Computed values

## amorphous Ga-Zn oxide (Ga:Zn = 1:1), Zn atom (bonded to 4 O; to 5 O without the defect; 2.04 Å from the defect) at an O vacancy (charge +2; the missing O was bonded to 2 Ga and 1 Zn; nearest metals Ga at 1.9 Å, Zn at 2.0 Å, Ga at 2.7 Å, Ga at 3.3 Å and Zn at 3.4 Å)
HSE06 on r²SCAN geometries results
remark: such values missed their lab check; a learned potential made the glass
electric quadrupole interaction constant C_Q(⁶⁷Zn): 39.9 MHz

## amorphous Ga-Zn oxide (Ga:Zn = 1:5), Zn atom (bonded to 4 O; 2.81 Å from the defect) at an O vacancy holding one H (charge +1; as H on metal; the missing O was bonded to 1 Ga and 3 Zn; nearest metals Zn at 1.9 Å, Ga at 2.0 Å, Zn at 2.0 Å, Zn at 2.4 Å and Zn at 3.1 Å)
HSE06 on r²SCAN geometries results
remark: such values missed their lab check; a learned potential made the glass
electric quadrupole interaction constant C_Q(⁶⁷Zn): 17.3 MHz

## amorphous ternary oxide containing indium and zinc in a mole ratio of 1 to 3, Zn atom (bonded to 4 O; 3.82 Å from the defect) at interstitial H (charge +1; as a hydroxyl; nearest metals Zn at 2.3 Å, Zn at 2.5 Å, In at 2.6 Å, In at 2.9 Å and Zn at 2.9 Å)
LAK on r²SCAN geometries results
remark: such values missed their lab check; a learned potential made the glass; includes a lasting rearrangement of the glass
electric quadrupole interaction constant C_Q(⁶⁷Zn): 20.4 MHz

## amorphous InGaZnO_x (In/Ga/Zn molar ratio 1/3/6), Zn atom (bonded to 4 O at 1.95 to 2.16 Å), quenched sample no. 5, free of defects
r²SCAN with semicore states results
remark: such values missed their lab check; a learned potential made the glass
electric quadrupole interaction constant C_Q(⁶⁷Zn): 23.1 MHz

## amorphous ternary oxide containing gallium and zinc in a mole ratio of 1 to 2, Zn atom (bonded to 4 O; 2.56 Å from the defect) at an O vacancy (charge +2; the missing O was bonded to 1 Ga and 2 Zn; nearest metals Zn at 1.9 Å, Ga at 2.2 Å, Zn at 2.6 Å, Ga at 3.2 Å and Ga at 3.9 Å)
r2SCAN meta-GGA results
remark: such values missed their lab check; a learned potential made the glass; includes a lasting rearrangement of the glass
electric quadrupole interaction constant C_Q(⁶⁷Zn): -28.9 MHz
EFG asymmetry parameter η: 0.80

## amorphous ternary oxide containing indium and zinc in a mole ratio of 1 to 5, Zn atom (bonded to 4 O; 3.56 Å from the defect) at an O vacancy holding one H (charge +1; as H on metal; the missing O was bonded to 4 Zn; nearest metals Zn at 1.9 Å, Zn at 2.0 Å, Zn at 2.2 Å, Zn at 2.3 Å and Zn at 2.7 Å)
r2SCAN meta-GGA results
remark: such values missed their lab check; a learned potential made the glass
electric quadrupole interaction constant C_Q(⁶⁷Zn): 17.0 MHz
EFG asymmetry parameter η: 0.53

## amorphous ternary oxide containing indium and zinc in a mole ratio of 1 to 2, Zn atom (bonded to 4 O; 2.77 Å from the defect) at interstitial H (charge -1; as a hydroxyl; nearest metals Zn at 2.7 Å, In at 2.7 Å, Zn at 2.8 Å, Zn at 3.1 Å and Zn at 3.1 Å)
LAK on r²SCAN geometries results
remark: such values missed their lab check; a learned potential made the glass; it may ionize in a larger cell; metals trap two of the electrons, and in HSE06 such forms are almost never as stable as charge +1; includes a lasting rearrangement of the glass
electric quadrupole interaction constant C_Q(⁶⁷Zn): -21.7 MHz

## amorphous InGaZnO_x (In/Ga/Zn molar ratio 2/1/3), Zn atom (bonded to 5 O; to 4 O without the defect; 3.46 Å from the defect) at interstitial H (charge +1; as a hydroxyl; nearest metals Zn at 2.3 Å, Zn at 2.5 Å, Zn at 2.5 Å, Zn at 2.6 Å and Ga at 2.8 Å)
LAK on r²SCAN geometries results
remark: such values missed their lab check; a learned potential made the glass; the sign means little, as η is near 1
electric quadrupole interaction constant C_Q(⁶⁷Zn): -11.4 MHz

## amorphous InGaZnO4 of low density (5.24 g/cm³), Zn atom (bonded to 5 O; 3.42 Å from the defect) at interstitial H (charge +1; as a hydroxyl; nearest metals Ga at 2.4 Å, In at 2.6 Å, Zn at 2.7 Å, Ga at 2.9 Å and Zn at 3.4 Å)
r2SCAN meta-GGA results
remark: such values missed their lab check; a learned potential made the glass
electric quadrupole interaction constant C_Q(⁶⁷Zn): 17.1 MHz
EFG asymmetry parameter η: 0.49

## amorphous ternary oxide containing indium and zinc in a mole ratio of 2 to 1, Zn atom (bonded to 4 O at 1.98 to 2.12 Å), quenched sample no. 6, free of defects
LAK on r²SCAN geometries results
remark: such values missed their lab check; a learned potential made the glass
electric quadrupole interaction constant C_Q(⁶⁷Zn): -17.6 MHz